Computed values

hexagonal silicon carbide (SiC) [P6₃mc, #186], arsenic on the silicon sublattice at the Si core of a basal 90° Shockley partial, 4H polytype, Burgers vector 1/3⟨1-100⟩, line along ⟨11-20⟩, glide plane (0001), core structure: glide set, with the single-period reconstruction, one defect per 12.3 Å of line
functional: r2SCAN
nearest-neighbour distance of As in the bulk, charge state +1: 1.92 angstrom
Lowdin charge of As, bulk defect in charge state +1: 1.20 e